compound  symmetry  lab value  method  result
Sc3Sb2Se  P-3m1  -  PET-OMat-S (machine-learned potential)  c44 52.05 GPa; ν (Hill average) 0.278; vL (polycrystal) 4.658 km s⁻¹; isotropic aggregate VS 2.583 km s⁻¹; θD from elastic constants 297.4 K
Hg6S5Te  No. 156  -  Stillinger-Weber (force field)  c44 19.47 GPa; ν (Hill average) 0.352; vL (polycrystal) 3.405 km s⁻¹; isotropic aggregate VS 1.629 km s⁻¹; θD from elastic constants 183.4 K
Ag2HfI6  No. 148  -  PET-OMat-S+D3(BJ) (machine-learned potential)  c44 6.91 GPa; ν (Hill average) 0.309
Ga4AsSb3  P-4m2  -  PBEsol  c44 38.75 GPa; ν (Hill average) 0.261; Vickers hardness HV from an empirical formula 4.634 GPa; vL (polycrystal) 4.149 km s⁻¹; isotropic aggregate VS 2.359 km s⁻¹; θD from elastic constants 260.0 K
wurtzite BeO  -  C44 148 GPa (bromellite), Poisson's ratio 0.26 (ceramic, 99.5% BeO), longitudinal speed of sound 12.16 km/s (298 K), transverse speed of sound 7.03 km/s (ceramic, Thermalox grade, sample density 2.84 g/cm3), Debye temperature 1260 K (hexagonal)  PET-OMAD-S (machine-learned potential)  c44 122.2 GPa; ν (Hill average) 0.221; vL (polycrystal) 11.52 km s⁻¹; isotropic aggregate VS 6.889 km s⁻¹; θD from elastic constants 1193 K
NiGaSn  No. 216  -  PBEsol  c44 42.93 GPa; ν (Hill average) 0.319; vL (polycrystal) 4.484 km s⁻¹; isotropic aggregate VS 2.314 km s⁻¹; θD from elastic constants 299.6 K
MoNi3Zn2  No. 123  -  PET-OMat-S (machine-learned potential)  c44 113.3 GPa; ν (Hill average) 0.310; vL (polycrystal) 5.470 km s⁻¹; isotropic aggregate VS 2.868 km s⁻¹; θD from elastic constants 412.7 K
LaH2I  No. 166  -  PET-OMAD-S+D3(BJ) (machine-learned potential)  c44 14.79 GPa; ν (Hill average) 0.281
Y2MoAl3  No. 166  -  PET-OMat-S (machine-learned potential)  c44 57.73 GPa; ν (Hill average) 0.268; vL (polycrystal) 5.602 km s⁻¹; isotropic aggregate VS 3.152 km s⁻¹; θD from elastic constants 383.4 K
Ta2NbIr  No. 131  -  SevenNet-l3i5 (machine-learned potential)  c44 30.83 GPa; ν (Hill average) 0.420; vL (polycrystal) 4.301 km s⁻¹; isotropic aggregate VS 1.596 km s⁻¹; θD from elastic constants 208.0 K
IrPTe  P213  -  HSE06  c44 100.1 GPa; ν (Hill average) 0.225; vL (polycrystal) 5.628 km s⁻¹; isotropic aggregate VS 3.353 km s⁻¹; θD from elastic constants 419.8 K
Pb6HgTe7  No. 139  -  MACE-MPA-0 (machine-learned potential)  c44 11.78 GPa; ν (Hill average) 0.303; vL (polycrystal) 2.758 km s⁻¹; isotropic aggregate VS 1.465 km s⁻¹; θD from elastic constants 149.5 K